{"compound": "RhPS", "space_group": "P213", "method": "r2SCAN", "dNN(P–S) [Å]": 2.15, "dNN(Rh–P) [Å]": 2.35}
{"compound": "orthorhombic Ca2Ge", "method": "r2SCAN", "max. polar LO freq. [1/cm]": 227}
{"compound": "La4Zr3O12", "space_group": "P-1", "method": "r2SCAN", "E_f [eV per atom]": -3.74}
{"compound": "CaMg2Sb2", "space_group": "#164", "system": "calculated at 600 K", "method": "r²SCAN+rVV10", "median phonon mean free path for heat conduction [nm]": 23, "median phonon group velocity (heat-carrying modes) [km s⁻¹]": 2.3, "κ-weighted median phonon relaxation time [ps]": 9.1}